Measurements on MoS2 (R3m) find a = 3.16, c = 18.45 Å (molybdenite-3R) and a density of 5.0098 g/cm³ (3R, single crystal).
Q: What does HSE06+D3 give for 3R-MoS2 (space group R3m, No. 160)?
A: The a-axis lattice constant is 3.136 angstrom, the c-axis lattice parameter is 18.64 angstrom, the mass density is 5.024 g/cm3, the nearest-neighbor distance averaged over all atoms is 2.381 angstrom, the distance from molybdenum to the closest atom in its first coordination shell is 2.381 angstrom and the d_max from Mo to its first coordination shell is 2.381 angstrom.